We ran HSE06 hybrid DFT on a B_C center (site 1 of 6) in SnSi5C6 [P3m1] (1 in 18) and found that its calculated largest gap near EF is 1.583 eV and its calculated ε(lowest unoccupied) − ε(highest occupied) is 0.000 eV.